Computed values

With r²SCAN+rVV10, we obtain for monoclinic C12H16Cs2N12O16Zn (space group #12) an EFG V_zz (Cs) of 7.62 ×10²¹ V/m², an electric field gradient asymmetry η at the cesium nucleus of 0.50, a modulus of the cesium nuclear quadrupole coupling e²Qq/h of 0.632 MHz, a Cs NQR frequency ν_NQR (highest line) of 0.132 MHz, an EFG V_zz (Zn) of 1.60 ×10²¹ V/m² and an electric field gradient asymmetry η at the zinc nucleus of 0.64.

Calculations on CrPSe3 (space group P-1) with r²SCAN+rVV10 shifted to the HSE06 gap yield a refractive index at 589 nm nearly normal to the ab plane of 3.55, a refractive index n at 13° from [010] (λ = 589 nm) of 3.31 and a refractive index n at 10° from [100] (λ = 589 nm) of 4.31.

With r²SCAN+rVV10, we obtain for Sb-121 Mossbauer data on rhombohedral SrAl2Sb2 (space group #166) an antimony isomer shift referenced to InSb of 1.42 mm/s, a Sb quadrupole coupling constant of 4.41 mm/s, an EFG V_zz (Sb) of -10.1 ×10²¹ V/m² and an electric field gradient asymmetry η at the antimony nucleus of 0.00.

With r²SCAN, we obtain for rhombohedral TaV3Ru4 (space group #166) a saturation magnetisation μ_0M_s of 0.33 T and a DOS spin polarization at E_F of 61 %.

Calculations on FrKSnO3 (space group C2/c) with HSE yield a calculated band-gap energy of 3.5 eV.

With r²SCAN, we obtain for Y3Mg3PdAg2 (space group P-62m) a density of states at the Fermi level of 0.97 per eV per atom.

With r²SCAN+U, we obtain for triclinic Sr6Fe5O15 (space group #1) a bulk modulus B of 98 GPa.

With r²SCAN, we obtain for tetragonal TaCu2Zn3 (space group #123) a reflectance at 450 nm of 46 %, a reflectance at 550 nm of 50 %, a reflectance at 633 nm of 53 % and a reflectance at 650 nm of 54 %.

Calculations on monoclinic Y2Co3Si5 (space group #15) with r²SCAN yield a stiffness matrix element C11 of 281 GPa, a stiffness matrix element C12 of 112 GPa, a stiffness matrix element C13 of 69.4 GPa, a stiffness matrix element C22 of 252 GPa, a stiffness matrix element C23 of 89.9 GPa and a stiffness matrix element C33 of 258 GPa.

With r²SCAN+U, we obtain for rhombohedral Tl2Cd3PuF12 (space group #166) a saturation magnetisation μ_0M_s of 0.12 T.

With r²SCAN, we obtain for TiTa2Si2 (space group P4/mbm) a lightness (L*) of 78, a CIELAB a* of 1, a b* of 9 and a chroma (C*_ab) of 9.

With r²SCAN, we obtain for orthorhombic MnNi6Zn2 (space group #69) a plasma energy of 5.03 eV, a √⟨v_F²⟩ of 3.63 ×10⁵ m/s, a product of electrical resistivity ρ and carrier mean free path λ of 9.34 ×10⁻¹⁶ Ω m², a minimum unscreened plasma frequency of 4.94 eV, a maximum plasma energy ħω_p of 5.18 eV and a product of resistivity and electron mean free path along the most favourable axis of 8.58 ×10⁻¹⁶ Ω m².

With r²SCAN, we obtain for tetragonal TaV2Al4 (space group #139) a G of 102 GPa, an elastic modulus (E) of 245 GPa, a Poisson's ratio of 0.20, a ρ_calc of 6.10 g/cm3, an incompressibility K of 138 GPa and a universal anisotropy factor A_U of 0.21.

With GW (G0W0 from r²SCAN), we obtain for monoclinic Cu2NiO2 (space group #15) a Z_VBM of 0.66 and a quasiparticle weight at the conduction band minimum of 0.63.

Calculations on monoclinic Cs3RbK2F6 (space group #12) with HSE yield a calculated band-gap energy of 7.6 eV.

With r²SCAN, we obtain for monoclinic MgFe3Al9 (space group #12) an EFG V_zz (Mg) of 0.34 ×10²¹ V/m², an electric field gradient asymmetry η at the magnesium nucleus of 0.19, a modulus of the magnesium nuclear quadrupole coupling e²Qq/h of 1.64 MHz and a Mg NQR frequency ν_NQR (highest line) of 0.490 MHz.